First-principles data

- HfFe2Pd9 in P-3m1: GGA-PBEsol (remark: not the ground state) net magnetization 0.72 μB/atom
- Zr₂PtRuSi₂ in Pmn2₁, orthorhombic: GGA-PBEsol mean density of states in a window of roughly ±0.4 eV centred on EF 0.567 states/eV per atom, Hill shear modulus 105.9 GPa, Young's modulus E in the Hill approximation 270.2 GPa, isotropic Poisson ratio (VRH) 0.276, polycrystalline longitudinal elastic wave velocity vl 6.066 km/s, transverse elastic wave velocity in the polycrystal 3.373 km/s
- Na2LaO6I in R-3, +2% biaxial strain in the (11-20) plane: TASK computed Eg 3.67 eV
- ZrSbSe in Immm, orthorhombic: r2SCAN+SOC mean density of states in a window of roughly ±0.2 eV centred on EF 0.185 states/eV per atom
- Hf2SnSe6 in P-3m1, +1% biaxial strain in the (0001) plane: HSE06+D3 lowest ω_opt(Γ) (< 0 if imaginary) 14.33 1/cm
- Pt₃Ni₂In in P4/mmm, tetragonal: r²SCAN atomic volume 14.5 Å³ per atom
- PdNiSi₂ in Pmm2, orthorhombic: PET-OMat-S (machine-learned potential) lowest ω_opt(Γ) (< 0 if imaginary) 142.8 1/cm
- HfNbVN₃ in Cm, monoclinic: HSE12s mean density of states in a window of roughly ±0.2 eV centred on EF 0.492 states/eV per atom
- MgCO₃ (magnesium carbonate) in P321, trigonal, -1% axial strain in the [0001] direction: GGA-PBEsol lowest ω_opt(Γ) (< 0 if imaginary) 127.6 1/cm, lattice thermal conductivity (κxx + κyy + κzz)/3 at 300 K 9.496 W/m·K, κL (⊥ c, 300 K) 9.956 W/m·K, c-axis κ_lat at 300 K 8.578 W/m·K, lattice thermal conductivity (κxx + κyy + κzz)/3 at 300 K with one isotope per element 9.595 W/m·K [measured: unstrained MgCO3 (magnesite, R-3c): thermal conductivity 5.83 W/(m K), thermal conductivity 5.83 W/(m K) (polycrystal, 298 K, average over crystal orientations), thermal conductivity 5.83 W/(m K) (polycrystal, 298 K)]
- NaNO2 in Imm2: RPA@r2SCAN ΔHf -0.94 eV per atom [measured: formation enthalpy -359 kJ/mol (rhombic, 298 K)]
- PbGe₂Si₃N₈ in R3̄m, rhombohedral: GGA-PBEsol (remark: without LO-TO splitting) top zone-centre optical mode 831 1/cm
- SiO₂ (silica) in Ibam, orthorhombic: HISS computed Eg 8.72 eV [measured: SiO2 (quartz, P3121): band gap 9.0 eV (approximate)]
- CsCa₄As₃ in P4/mmm, tetragonal: r²SCAN hole effective mass mh* harmonically averaged over directions 0.505 m₀
- SrPdO3 in P63mc: GGA-PBEsol elastic constant C13 29.86 GPa, elastic constant C33 231.9 GPa, elastic constant C44 1.94 GPa, isotropic Poisson ratio (VRH) 0.377
- Ti₃Rh₂Pt in P4/mmm, tetragonal: PET-MAD-S 1.6 (machine-learned potential) Hill shear modulus 40.61 GPa, Young's modulus E in the Hill approximation 112.6 GPa, elastic constant C11 195.0 GPa, elastic constant C12 146.6 GPa, elastic constant C13 139.8 GPa, elastic constant C33 255.7 GPa
- CdHgTe₂ in I4̄2d, tetragonal: HISS computed Eg 1.00 eV